Simulation summary

dissociation of adsorbed SiH(CH3)3 into adsorbed Si(CH3)3 and H on Si-precovered Ru(0001) (11.8 Si atoms per nm²), surface cell area 1.02 nm² by harmonic transition-state theory on RPBE//rev-vdW-DF2 (remark: the surface itself rearranges; the layer rearranges into a lower form than its reference; counts from the reactant's rearranged layer; may be too fast, as any rise to the separated fragments isn't counted; the reactant is unbound in this method, so this means little) → lg(k_fwd/s⁻¹) at 200 °C 8.4, lg(k_fwd/s⁻¹) at 300 °C 8.9, lg(k_fwd/s⁻¹) at 400 °C 9.4
reaction Mo(CH2CHCH2)Cp(CO)2* → Mo(CH2CHCH2)Cp(CO)* + CO* on Mo(110) precovered with 1.7 (Cp) per nm², surface cell area 1.75 nm² by harmonic transition-state theory on optB88-vdW//rev-vdW-DF2 (remark: the same calculation in rev-vdW-DF2 missed its lab check on clean surfaces' barriers; an adsorbed state may be short-lived; may be too fast, as any rise to the separated fragments isn't counted) → lg(k_fwd/s⁻¹) at 200 °C 7.9, lg(k_fwd/s⁻¹) at 300 °C 8.7, lg(k_fwd/s⁻¹) at 400 °C 9.3